DFT results

PBEsol predicts that CoCu₅Pd₃ (Imm2) has a net magnetic moment μ of 0.23 μB/atom.
PBEsol gives Ca₂Si₂SrZn₂ (11-20) (R-3m) (film 6.3 angstroms in thickness) a workfunction of 3.49 eV.